DFT results

When Cs<sub>3</sub>AuI<sub>2</sub> [I4/mmm, no. 139] is calculated with rev-vdW-DF2, the volume per atom is 55.5 Å^3/atom.
When Ti<sub>2</sub>Zn [P-62m, no. 189] is calculated with DFT (r2SCAN), the theoretical density is 5.538 g/cm³, the average distance from each atom to its closest neighbor is 2.733 Å, the lattice parameter a is 4.909 Å, the c-axis length is 4.629 Å and the ⟨d⟩ from the Zn site to its 12 NNs is 2.807 Å.
When La<sub>2</sub>MnCoSi<sub>6</sub> [Amm2, no. 38] (-2.25% biaxial strain in (001), no Poisson relaxation) is calculated with DFT-PBEsol (remark: without LO-TO splitting), the highest Γ-point phonon frequency is 422 cm^-1.
We ran hybrid DFT (HSE06) on hexagonal GST-147 [P-3m1, no. 164] and found that its calculated VBM–CBM gap is 0.55 eV. When GeSb4Te7 (amorphous) is measured, the optical gap is 0.5 eV (film, optical transmission).
When Rb<sub>2</sub>LiLuF<sub>6</sub> [Fm-3m, no. 225] (using the Rb<sub>2</sub>LiScF<sub>6</sub> cell parameters) is calculated with hybrid DFT (HSE06), the calculated direct gap E<sub>g</sub>,dir is 9.352 eV.
When Rb<sub>2</sub>ThPbS<sub>4</sub> [P2/m, no. 10] is calculated with DD-r²SCANH, the calculated VBM–CBM gap is 3.25 eV.
We ran DFT-PBEsol on Na<sub>6</sub>OTe<sub>2</sub> [P-3m1, no. 164] and found that its average high-frequency dielectric constant is 5.108, its mean κ<sub>lat</sub> (T = 300 K) is 1.021 W m-1 K-1, its κ<sub>L</sub> (⊥ c, 300 K) is 0.927 W m-1 K-1, its c-axis lattice thermal conductivity at 300 K is 1.208 W m-1 K-1, its direction-averaged lattice contribution to the thermal conductivity at 300 K with every element isotopically pure is 1.023 W m-1 K-1 and its n<sub>avg</sub> (long-wavelength limit, mean over directions) is 2.260.
We ran SevenNet-0 (machine-learned potential) on Nb<sub>4</sub>NiRu [P2/m, no. 10] (remark: doubtful: it relaxed to a cell whose proportions differ from the given one's by over 8%) and found that its volume per atom is 16.5 Å^3/atom.
When NbMo [C2/m, no. 12] is calculated with DFT-PBEsol, the polycrystalline longitudinal sound velocity is 5.993 km s⁻¹, the polycrystalline transverse sound velocity is 2.985 km s⁻¹ and the Debye temperature Θ<sub>D</sub> from the average sound velocity is 393.2 K. In experiments on Nb0.5Mo0.5 (alloy, bcc, Im-3m), the Debye temperature is 380 K (calorimetric).
We ran DFT (r2SCAN) on In<sub>5</sub>AlAs<sub>6</sub> [P3m1, no. 156] (-2.25% [1-100] uniaxial strain, lateral dimensions fixed) and found that its softest optical mode frequency at q = 0 (negative if unstable) is 28.77 cm^-1.
When AlGeTe<sub>3</sub> [P-31m, no. 162] is calculated with rVV10, the softest optical mode frequency at q = 0 (negative if unstable) is 52.56 cm^-1.
We ran PET-OMAD-S (machine-learned potential) on GaSb3N3As [P3m1] and found that its softest optical mode frequency at q = 0 (negative if unstable) is 37.24 cm^-1.
We ran MACE-MPA-0 (machine-learned potential) on Nb5Ga [P2/m] (+1.5% uniaxial strain along [100]) and found that its softest optical mode frequency at q = 0 (negative if unstable) is 84.90 cm^-1.
We ran EAM (force field) on MoNi2 [P6/mmm] and found that its bulk modulus K is 130 GPa.
When tetragonal NaBiF4 [I4_1/amd, #141] is calculated with SevenNet-l3i5 (machine-learned potential), the second-order elastic constant C<sub>44</sub> is 23.12 GPa, the ν<sub>VRH</sub> is 0.315, the polycrystalline longitudinal sound velocity is 3.968 km s⁻¹, the polycrystalline transverse sound velocity is 2.064 km s⁻¹ and the Debye temperature Θ<sub>D</sub> from the average sound velocity is 281.2 K.
We ran hybrid DFT (HSE06) on Na2YGaS4 [I-4] and found that its calculated direct gap E<sub>g</sub>,dir is 4.153 eV.
When PbSn<sub>4</sub>SeTe<sub>4</sub> [I4mm, no. 107] is calculated with r²SCAN+rVV10 (remark: doubtful: the gap is so narrow that the bands may be crossed or inverted), the calculated direct gap E<sub>g</sub>,dir is 0.202 eV.
When Ca2MoO5 [C2] (at 3 GPa) is calculated with DFT (r2SCAN) (remark: without LO-TO splitting), the highest Γ-point phonon frequency is 823 cm^-1.
We ran DFT (r2SCAN) on Cd<sub>3</sub>Zn<sub>2</sub>SeTe<sub>4</sub> [I-4m2, no. 119] and found that its softest optical mode frequency at q = 0 (negative if unstable) is 29.58 cm^-1.
When Ti<sub>4</sub>Mo [I4/m, no. 87] is calculated with DFT-PBEsol, the DOS within ~0.2 eV of E<sub>F</sub> is 1.550 states/eV per atom, the direction-averaged Drude plasma frequency is 4.376 eV, the in-plane Drude plasma frequency is 3.966 eV, the Drude plasma energy ħω_p along the c axis is 5.096 eV, the direction-averaged resistivity scaling figure of merit (ρ<sub>0λ</sub>) is 7.387 10⁻¹⁶ Ω m² and the basal-plane ρλ is 9.495 10⁻¹⁶ Ω m².
We ran DFT (r2SCAN) on Hg<sub>2</sub>Zn<sub>3</sub>S<sub>2</sub>Te<sub>3</sub> [Imm2, no. 44] (uniaxial [100] strain of -1%) and found that its first-shell Te bond distance (max.) is 2.798 Å and its strain averaged over the two transverse directions is 0.311 %.
When PdGaSn [F-43m] is calculated with PET-OMAD-S (machine-learned potential) (remark: without LO-TO splitting), the highest Γ-point phonon frequency is 166 cm^-1.
We ran PET-OMat-S (machine-learned potential) on AuIn<sub>3</sub>As<sub>2</sub>Te<sub>2</sub> [P-4m2, no. 115] (at p = 4 GPa) and found that its softest optical mode frequency at q = 0 (negative if unstable) is 12.18 cm^-1.
When SrVAsO<sub>6</sub> [P312, no. 149] is calculated with TASK, the conduction-band effective mass is 1.32 m0.